Task: estimate the r2SCAN+rVV10 result for tetrakis(dimethylamido)hafnium adsorbed on bare NiSi(010) surface, indexed in Pnma with b as the shortest axis (1.13 nm² cell) (remark: crowded by its periodic images; the slab has a lower form).
Answer: shortest adsorbate–surface N–Si distance (N of the adsorbate, Si of the surface) 1.86 Å, shortest adsorbate–surface Hf–Si distance (Hf of the adsorbate, Si of the surface) 2.97 Å, largest Hf-N bond stretch on adsorption 17 % and net QTAIM (Bader) charge of the adsorbed species -0.39 e